When MgCdCr<sub>4</sub>Se<sub>8</sub> (F-43m, No. 216) is calculated with hybrid DFT (HSE06), the theoretical energy gap is 1.3 eV.
We ran hybrid DFT (HSE06) on cubic perovskite barium tin oxide and found that its theoretical energy gap is 2.5 eV. As measured, BaSnO3 (Pm-3m) has a band gap of 3.1 eV (perovskite).
We ran hybrid DFT (HSE06) on MgS<sub>2</sub> (Pa-3, No. 205) and found that its theoretical energy gap is 3.5 eV.
We ran r2SCAN+rVV10 on PbCe2Br8 (C2/m) and found that its theoretical energy gap is 1.1 eV.
We ran hybrid DFT (HSE06) on CaFe<sub>3</sub>Si<sub>4</sub>O<sub>12</sub> (C2, No. 5) and found that its theoretical energy gap is 3.2 eV.
When C<sub>12</sub>H<sub>12</sub>Cl<sub>4</sub>CuN<sub>2</sub> (P-1, No. 2) is calculated with r2SCAN+rVV10, the theoretical energy gap is 1.3 eV.
We ran hybrid DFT (HSE06) on C<sub>13</sub>H<sub>24</sub>ClNO (P-1, No. 2) and found that its theoretical energy gap is 5.2 eV.
We ran hybrid DFT (HSE06) on C<sub>7</sub>H<sub>12</sub>N<sub>4</sub>O<sub>5</sub> (P2<sub>1</sub>, No. 4) and found that its theoretical energy gap is 5.3 eV.
We ran hybrid DFT (HSE06) on Sr<sub>8</sub>Sb<sub>5</sub>I (I-4, No. 82) and found that its theoretical energy gap is 1.8 eV.
We ran hybrid DFT (HSE06) on SmTbO<sub>2</sub>Se (P3m1, No. 156) (remark: 4f levels left out) and found that its theoretical energy gap is 3.1 eV.
We ran hybrid DFT (HSE06) on Li<sub>3</sub>OsH<sub>7</sub> (Cm, No. 8) and found that its theoretical energy gap is 4.5 eV.
We ran hybrid DFT (HSE06) on Cs4Na2ScGaF12 (R-3m) and found that its theoretical energy gap is 8.9 eV.